First-principles data

formula	case	method	remark	result
CoSn-type NiIn	r2SCAN-relaxed structure	PBEsol + Boltzmann transport with a constant mean free path	the same calculation in r2SCAN missed its lab check; so anisotropic that a polycrystal's value can lie far from the mean	ordinary low-field Hall coefficient RH for B ∥ a at 295 K (negative for electrons) 1.21 ×10⁻¹⁰ m³/C; ordinary part of the weak-field Hall coefficient at 295 K for H//c (RH < 0 if electron-like) -12.8 ×10⁻¹⁰ m³/C; ordinary Hall coefficient R0 in the weak-field limit at 295 K, averaged over directions (negative for electron-like carriers) -3.48 ×10⁻¹⁰ m³/C
the gas-phase ion-pair formation e⁻ + NiI → Ni⁺ + I⁻ + e⁻	-	CCSD(T)//ωB97X-D3(BJ)	not checked against measurements	thermodynamic energy threshold E_thr at 0 K 7.53 eV
polar o-phase (Pca21) HfO2 (111) film with 5 layers of metal ions and vacuum on both sides	polar axis ∥ c, double-sided H2O adsorption at 3 per 45 Å² per face	r2SCAN+rVV10	not checked against measurements	parent-crystal ΔE vs. bulk monoclinic (P21/c) 44.8 meV per cation
Si solute at the Σ5(310)[001] STGB in fcc Ir	Γ = 1/0.94 atoms/nm²	RPBE	only its sign in r2SCAN was checked against measurements	Δ(2γ_int) per solute atom in the Rice-Wang model, solute at its most stable site on either fracture surface (negative = embrittling) -0.98 eV